Task: estimate the r2SCAN with HSE06 band edges result for VPd3/4H-SiC(0001) (remark: this method failed its lab check).
Answer: electron barrier 1.63 eV and hole barrier 1.51 eV

Q: What does r2SCAN+rVV10 give for a monoclinic NdCuS2(001)/hexagonal CdS(11-20) stack?
A: The work of separation is 0.90 J/m², the shortest distance across is 2.51 Å and the interface dipole is 0.11 eV.